Calculated properties

When a neutral Rh monovacancy (V_Rh) in trigonal Ag2 Mg3 Rh1 [No. 164] (48-atom supercell) is calculated with DFT-PBEsol, the density of states within about 0.4 eV of the Fermi level is 0.335 states/eV per atom.
We ran DFT (LDA) on a neutral Zn monovacancy (V_Zn) (next to 1 Ti, 6 Zn and 7 Zr) in orthorhombic Ti1 Zn6 Zr5 [No. 65] (36-atom supercell) and found that its density of states within about 0.4 eV of the Fermi level is 0.695 states/eV per atom.
When a substitutional Fe impurity at the vanadium site (Fe_V) in rhombohedral C3 N1 Ti2 V2 [No. 166] (1/8 substitution) is calculated with DFT-PBEsol, the density of states within about 0.4 eV of the Fermi level is 0.418 states/eV per atom.
We ran r²SCAN+SOC on Sn substituting for As (9-fold site) in HfMoAs [P31m] (1 in 9) and found that its density of states within about 0.4 eV of the Fermi level is 0.495 states/eV per atom.
We ran hybrid DFT (HSE06) on a substitutional Hf impurity at the Ta site (Hf_Ta) (site 1 of 3) in hexagonal S3 Ta2 [No. 182] (1/24 substitution) and found that its density of states within about 0.4 eV of the Fermi level is 0.376 states/eV per atom.
When a substitutional Ta impurity at the Pt site (Ta_Pt) in A15 Nb₃Pt (1/8 substitution) is calculated with DFT (r2SCAN), the density of states within about 0.4 eV of the Fermi level is 0.943 states/eV per atom.
We ran HSE12s on a substitutional In impurity at the Sn site (In_Sn) (next to 6 S) in trigonal S2 Sn1 Te2 Zr1 [No. 156] (1/8 substitution) and found that its density of states within about 0.4 eV of the Fermi level is 0.189 states/eV per atom.
We ran DFT-PBEsol on a neutral Ge monovacancy (V_Ge) (site 1 of 3) in cubic Fe11 Ge5 [No. 221] (32-atom supercell) and found that its density of states within about 0.4 eV of the Fermi level is 1.042 states/eV per atom, its spin polarisation near the Fermi level is -10.77 %, its net spin moment of the cell is 33.51 μB and its largest spin moment on one atom is 2.576 μB.
When LaHf2Zn9 [R-3m] is calculated with DFT (r2SCAN), the density of states within about 0.4 eV of the Fermi level is 0.617 states/eV per atom.
We ran r²SCAN+SOC on a neutral H interstitial in Sc6RuBi2 [P-62m] (27-atom cell) and found that its density of states within about 0.4 eV of the Fermi level is 0.818 states/eV per atom.
When tetragonal Al2 Cu1 Mo1 [No. 123] is calculated with DFT-PBEsol, the density of states within about 0.4 eV of the Fermi level is 0.580 states/eV per atom and the largest spin moment on one atom is 0.000 μB.
When a substitutional Ga impurity at the Sn site (Ga_Sn) in trigonal Ca1 Ir1 Sn1 [No. 157] (1/9 substitution) is calculated with DFT (r2SCAN), the density of states within about 0.4 eV of the Fermi level is 0.453 states/eV per atom.